formula; space group; system; functional; remark; result
B4 zinc oxide; -; phosphorus substitutional on oxygen, spin-polarized, total moment 1 μB at charge state +4 and 0 μB at charge state +3; HISS; "it has rearranged away from the named sites; one charge is never the lowest (negative U); the same atoms are lower as another defect; an unsure charge correction; one vibration describes it poorly; from an extrapolated curve; such barriers missed their lab check, and real ones can be far lower"; classical barrier to electron trapping by the defect in charge state +4, from configuration-coordinate curves 0.36 eV
(-111) facet of monoclinic HfO2 hydroxylated to 2.3 terminal and 2.3 bridging OH sites per nm²; -; band of the bend of OH bonded to Hf (one mode per cell) at the reacting site before the step O-H* + ZrCl4 → O-ZrCl3* + HCl, 1.3 nm² surface cell; r²SCAN+rVV10; such values missed their lab check in r2SCAN+rVV10; harmonic frequency 692 cm-1
Si adatom on Ag(100); -; -; r²SCAN+rVV10; -; adatom–surface-atom exchange energy 0.294 eV
clean (10-10) surface of GaN; -; "C atom (in CH3; bonded to 3 H, and to Ga of the surface; one of 2 alike) of reacted AlMe3 (split into CH3Al (on Ga and N) and 2 × CH3 (on Ga)), at a coverage of 1.01/nm²"; HSE06 ΔSCF on r²SCAN+rVV10 geometries; "its lab check passed, but had no case like this; other products may be lower"; EB(C 1s) (adsorbate-free surface E_vac = 0, calibrated to one experimental line) 288.35 eV
gaseous SiF(OH); -; name: fluoro(hydroxo)silicon; binary-encounter-Bethe (BEB) theory on G0W0 levels//ωB97X-D3(BJ); not checked against measurements; "total cross section for ionization by electron impact at 100 eV 5.96 Å²; total cross section for ionization by electron impact at 200 eV 5.01 Å²; total cross section for ionization by electron impact at 500 eV 3.10 Å²; total cross section for ionization by electron impact at 1000 eV 1.92 Å²"
amorphous multicomponent oxide with In, Ga and Zn cations in a mole ratio of 10:1:1; -; "O atom (bonded to 2 In and 1 Ga; 2.84 Å from the defect) at an O vacancy holding two H (charge +2; as one H on metal and a hydroxyl; the missing O was bonded to 2 Ga and 1 Zn; nearest metals Ga at 1.8 Å, Zn at 1.9 Å, Ga at 2.8 Å, Ga at 3.2 Å and In at 3.5 Å)"; r²SCAN; "such values missed their lab check; a learned potential made the glass"; "¹⁷O quadrupole coupling C_Q (eQV_zz/h) 4.89 MHz; quadrupolar asymmetry parameter ηQ 0.31"
single layer of Al2Se3 adopting an α-In2Se3-type lattice; -; single-domain polarization reversal in a frozen cell, starting from fourfold metal below, sixfold above, reaction coordinate s = path length in all-atom coordinates; r²SCAN+rVV10; not checked against measurements; "height of the middle anion above the metals' mean at s = 0.28 Å 0.35 Å; height of the middle anion above the metals' mean at s = 0.57 Å 0.34 Å; height of the middle anion above the metals' mean at s = 0.87 Å 0.30 Å; height of the middle anion above the metals' mean at s = 1.18 Å 0.25 Å; height of the middle anion above the metals' mean at s = 1.49 Å 0.20 Å; height of the middle anion above the metals' mean at s = 1.82 Å 0.13 Å"
reaction of adsorbed HI with adsorbed O to give adsorbed OH and adsorbed I on the Al-terminated (10-11) surface of Ni2Al3; -; -; harmonic transition-state theory on optB88-vdW//rev-vdW-DF2; the same calculation in rev-vdW-DF2 missed its lab check on barriers; "log10 of the forward reaction rate per site in s⁻¹ at unit coverages and 200 °C 10.4; log10 of the forward reaction rate per site in s⁻¹ at unit coverages and 300 °C 10.7; log10 of the forward reaction rate per site in s⁻¹ at unit coverages and 400 °C 10.9; base-10 logarithm of the per-site reverse rate constant in s⁻¹ at 300 °C and unit coverages -0.2"
ligand exchange [Bi(H2O)8]³⁺ + Br⁻ → [BiBr(H2O)7]²⁺ + H2O in water; -; -; r²SCAN-D4/SMD//B3LYP-D4 with no outer waters; "the same calculation in ωB97M-V/SMD missed its lab check; the method's mean absolute error on like measurements is 10.1 log units"; lg K for complex formation at 25 °C 9.5
reaction HI* → H* + I* on Ru(0001) precovered with 1.3 PhEt per nm²; -; 1.59 nm² cell, PhEt: ethylbenzene; r²SCAN+rVV10//rev-vdW-DF2; "the same calculation in rev-vdW-DF2 missed its lab check on clean surfaces' barriers; the clean surface's value is doubtful; the clean surface's cell may differ in width"; ΔETS relative to the clean surface (gas-phase reference for both) 0.20 eV
rearranged form of amorphous Al2O3 with F; -; one impact of a neutral 15 eV Ar atom, incident along the normal, aimed at a point 0.1 Å from the highest atom, which is F, on a line that passes 0.07 Å from F 1.3 Å above the top and 0.98 Å from Al at the top, slab at 0 K; r²SCAN; "not checked against measurements; one trajectory, not a mean; a learned potential made the glass"; reaction energy for initial slab + free projectile → relaxed slab + outgoing species at rest 1.36 eV
rocksalt magnesium oxide; -; palladium substitutional on magnesium, charge 0, spin 1, about Oh symmetry, nucleus: Mg with 6 O at 2.04 to 2.11 Å, 4.24 Å from the atom with the most spin, mean of 6 alike; DD-PBE0 on HSE06 geometries; the isotropic part lacks core polarization; "isotropic part of the ²⁵Mg hyperfine tensor -1.61 MHz; ²⁵Mg axial hyperfine parameter b (A∥ = a + 2b) -0.23 MHz"
H in place of one Co atom 0.1 Å below the Co/Si-terminated CoSi(100) surface; -; H sits at the side of the vacancy, whose formation is included; rev-vdW-DF2; this method missed its lab check on pure metals; energy change on moving the impurity to this site from an equivalent site 4.3 Å below the surface -1.36 eV
zero-bias junction of FE Hf0.5Zr0.5O2(001) (Pca2_1) with Ti-terminated TiN(111) on both sides; -; 8 cation planes thick, ordered alloy, rock-salt TiN strained to fit the film, abrupt single-domain model, polarization counted from cubic fluorite, with Ru in place of the metal of the electrode's first plane at its top interface, polarized away from the top interface, planes counted from the interface that the polarization points away from; r²SCAN+rVV10; "not checked against measurements; the film became distorted at an interface"; "electronic density of states D(EF) in cation layer 7 0.047 per eV per cation; electronic density of states D(EF) in cation layer 8 0.29 per eV per cation"
shorted capacitor of wurtzite Al0.67Sc0.33N (0001) on Ti-ended TiN(111) and under W(110); -; 8 cation planes thick, ordered alloy with zigzag chains of the rarer cation, rock-salt TiN and bcc W strained to fit the film, abrupt single-domain model, polarized toward the top interface, at the interface that the polarization points toward; r²SCAN+rVV10; "not checked against measurements; the bottom electrode is strained by up to 5.6%"; "areal density of contacts between scandium in the film and tungsten in the electrode 18.1 per nm²; d_min(Sc_film–W_electrode) 2.79 Å; ⟨d⟩ of Sc(film)–W(electrode) contacts 3.51 Å"
MoCl4 on the (321) surface of molybdenum precovered with 10.8 oxygen atoms per nm²; -; supercell area of 1.11 nm²; r²SCAN+rVV10//rev-vdW-DF2; "the same calculation in rev-vdW-DF2 missed its lab check on clean surfaces; the layer rearranges into a higher form than its reference, and a lower one may exist; it may split as it lands"; adsorption energy E_ads (negative = bound) -3.54 eV
2×1-reconstructed Si(100) surface with each dimer atom capped by a single hydrogen atom; -; reaction Si-H* + InCl3 → Si-InCl2* + HCl (ligand exchange on a hydrogen-ended surface), cell area 1.18 nm²; HSE06-D3(BJ)//r²SCAN+rVV10; "not checked against measurements; a higher saddle may lie on the way; other bonds change too"; "activation energy from the adsorbed state 1.09 eV; ETS relative to the separated reactants 0.19 eV; reverse barrier from the adsorbed products 0.84 eV; overall Ea (max. rise from any state to a later state, incl. desorption) 1.09 eV"
aqueous-phase hydrolytic cleavage of the Si–H bond of Si(OH)3-H with H3O⁺ as the acid; -; 3 extra explicit H2O, [etchant] = 1 M, associative pathway; PBE0-D3(BJ)/SMD//B3LYP-D4; "this method missed its lab check; the change with temperature is unreliable; probably too high, as the hydronium must stay beside the bond"; "log10 of the pseudo-first-order Eyring rate constant per bond in s⁻¹ at 80 °C and 1 mol/L etchant -5.5; log10 of the pseudo-first-order Eyring rate constant per bond in s⁻¹ at 160 °C and 1 mol/L etchant -3.9"
β-Si3N4(0001) (NH2: 6.0 nm⁻², NH: 6.0 nm⁻²); -; "etch step (*N)2(*NH)ZrF + HF(g) → (*N)2ZrF2···*NH2 (HF adding across the Zr-N back bond (to *NH); Zr in place of the reacting Si atom; the site also has a dative bond to *NH), cell area 1.50 nm²"; HSE06-D3(BJ)//r²SCAN+rVV10 with a ωB97M-V cluster correction; not checked against measurements; "reactant adsorption energy (negative if bound) -0.66 eV; reaction energy from separated reactants to product -1.70 eV"
amorphous multicomponent oxide with In, Ga and Zn cations in a mole ratio of 1:4:1; -; Ga atom (bonded to 4 O at 1.80 to 1.87 Å) (the higher in coupling of 2 such), undefected host, quenched structure no. 6; r²SCAN with semicore states; "such values missed their lab check; a learned potential made the glass"; ⁷¹Ga quadrupole coupling constant (C_Q) 19.5 MHz
cobalt disilicide; Fm-3m, #225; Pd solute, Δμi ≤ 0 and vacancy E_f ≥ 0 as the only bounds on the rich limits, no limits from other compounds; r²SCAN; "this method missed its lab check; this route is in doubt"; "Q (V_Si mechanism, equilibrium, Co-rich, from the most stable site) 3.47 eV; Si-rich equilibrium activation enthalpy of diffusion via V_Si, with its most stable site as the zero of energy 5.34 eV"
inverse spinel zinc orthostannate; P4_122, #91; tungsten substitutional on zinc, at the 4a Wyckoff position, CN = 6 (O), d_avg = 2.13 Å, Δμi = 0 for all exchanged species, referenced to the pure elements; r²SCAN with HSE06 band edges; "a lower state may be missing; an unsure finite-size correction; not checked against measurements"; "defect formation energy at mid-gap -1.52 eV; favoured charge state with the Fermi energy at the middle of the band gap 3 e"
shorted metal-ferroelectric-metal structure of Pca2_1 ZrO2(111) with Ru(0001) as top and bottom electrodes; -; 6 cation planes thick, hcp Ru strained to fit the film, abrupt single-domain model, polarization counted from cubic fluorite, with 1/2 N added for each outermost cation at its top interface, polarized away from the top interface, planes counted from the interface that the polarization points away from; r²SCAN+rVV10; not checked against measurements; "mean cation Bader charge q_Bader in cation plane 1 2.64 e; mean cation Bader charge q_Bader in cation plane 2 2.68 e; mean cation Bader charge q_Bader in cation plane 3 2.68 e; mean cation Bader charge q_Bader in cation plane 4 2.68 e; mean cation Bader charge q_Bader in cation plane 5 2.68 e; mean cation Bader charge q_Bader in cation plane 6 2.53 e"
Ti2AlN; P6_3/mmc, #194; beryllium substitutional on aluminum; optB86b-vdW on r²SCAN geometries; not checked against measurements; Be impurity formation energy, referenced to bulk Be and bulk Al 1.24 eV
substitutional N on an O site near the amorphous SiO2/amorphous InGaZnO4 interface; -; 0.8 Å into the amorphous InGaZnO4 from interface 1, at a site bonded to 1 Ga + 1 In + 1 Si, Fermi level at the VBM of amorphous InGaZnO4, against N2 molecules and O2 molecules; HISS; "one site in one model; includes a wider rearrangement of the stack; not converged with the cell's size; not checked against measurements"; "ΔHf (q = +3) -2.93 eV; ΔHf (q = +2) 0.02 eV"
gas-phase oxidative-addition pathway from RuH2(PF3)3 + HI to RuH3I(PF3)3; -; -; PBE0-D3(BJ) on a saddle from the learned potential OrbMol-v2; "not checked against measurements; DFT didn't confirm this saddle"; electronic energy of the transition state for step 2 of 2 on the singlet pathway relative to the separated reactants -84.0 kJ mol⁻¹
W-site Co at the commensurate tetragonal WSi2(110)/TiN(111) heterointerface, Ti-terminated on the TiN side; -; substitution at the most open W site, coverage one solute per 0.71 nm², 4 and 9 surface cells matched, relative rotation 0.2°, TiN strained 1.2% and 0.4%; r²SCAN; "not checked against measurements; an idealized interface, with no sites tried inside the TiN"; ΔE_seg from a substitutional site in bulk WSi2 (negative = attractive) -2.04 eV
the gas-phase abstraction Rh(MeCp)(chd) + OH → Rh(cyclo[CH2CHCHCHCHCH])(MeCp) + H2O; -; chd: 1,3-cyclohexadiene; transition-state theory with Eckart tunneling on PW6B95-D3(BJ)//ωB97X-D3(BJ); "not checked against measurements; in ωB97M-V at 300 °C it's limited by collisions, so only an upper bound; part of the path wasn't followed, so the barrier may be higher; overstated, as the saddle lies below the reactants"; "base-10 logarithm of the limiting high-pressure rate constant k∞ in cm³ molecule⁻¹ s⁻¹ at 100 °C -9.3; base-10 logarithm of the limiting high-pressure rate constant k∞ in cm³ molecule⁻¹ s⁻¹ at 200 °C -9.2; base-10 logarithm of the limiting high-pressure rate constant k∞ in cm³ molecule⁻¹ s⁻¹ at 300 °C -9.2; base-10 logarithm of the limiting high-pressure rate constant k∞ in cm³ molecule⁻¹ s⁻¹ at 400 °C -9.2"
Ga-Zn-O in the amorphous phase (Ga:Zn at. ratio 2:1); -; "O atom (of a hydroxyl; neighbours Ga at 1.88 Å (which has 5 O), Zn at 1.90 Å (4 O); H at 0.989 Å; 0.99 Å from the defect) at interstitial H (charge +1; as a hydroxyl; nearest metals Ga at 2.4 Å, Zn at 2.5 Å, Zn at 2.6 Å, Ga at 2.7 Å and Ga at 3.0 Å)"; r²SCAN with half a core hole; "such values missed their lab check; a learned potential made the glass; includes a lasting rearrangement of the glass"; "E_onset(with defect) − E_onset(without defect) for the same atom's O K-edge absorption 1.53 eV; O K-edge NEXAFS centroid shift referenced to the same atom without the defect 1.57 eV"
gaseous CuCp(PF3); -; name: (cyclopentadienyl)(trifluorophosphine)copper; binary-encounter-Bethe (BEB) theory on G0W0 levels//ωB97X-D3(BJ); not checked against measurements; "total cross section for ionization by electron impact at 10 eV 0.587 Å²; total cross section for ionization by electron impact at 12 eV 1.35 Å²; total cross section for ionization by electron impact at 15 eV 2.99 Å²; total cross section for ionization by electron impact at 20 eV 6.38 Å²; total cross section for ionization by electron impact at 30 eV 12.5 Å²; total cross section for ionization by electron impact at 50 eV 18.4 Å²"
a-SiO2 (normal density, bond-switching model); -; reaction Si-O + H2 → Si-H + H-O of one molecule with one Si-O bond, one bond chosen as representative, 1.6 Å long, coordination 4 O at the attacked Si and 2 Si at the leaving O, angle at that O 147°; transition-state theory on r²SCAN+rVV10; "not checked against measurements; the glass is a bond-switching model; may be several orders of magnitude too high; no tunnelling or back reaction"; "common logarithm of the rate constant in s⁻¹ at T = 25 °C, given a molecule neighboring the bond -42.5; log10 per-bond rate (s⁻¹, equilibrated with 1 bar of gas, 25 °C) -43.7"
RhSi; Pnma; Ir migration by the vacancy mechanism, starting from Ir on Si's site and a vacancy of Si, whose lowest pair has Ir moved to Rh's site, axes b < a < c; r²SCAN; "not checked against measurements; activation energies built on it missed their lab check"; "migration energy along [010] 0.91 eV; upper bound on the migration barrier for three-dimensional diffusion 1.73 eV; highest saddle-point energy for solute jumps, relative to the most stable solute–vacancy pair 0.91 eV"